Computed values

a-Al2O3 with a surface OH coverage of 7.2 per nm², full inhibitor layer of iodoethane (bound by EtI + H* → C2H5* + HI), surface cell area 1.11 nm², 4.5 molecules nm⁻² | r²SCAN+rVV10 (remark: one patch of a glass that a learned potential made; the full layer is unfavourable at 200 °C and 100 Pa; the slab has a lower form) | mean C-O bond length to the surface: 1.42 Å | mean Bader charge of the largest adsorbed fragment of a molecule: 0.56 e | change in cell dipole moment relative to the uninhibited surface, positive with the positive end outward: 0.09 e Å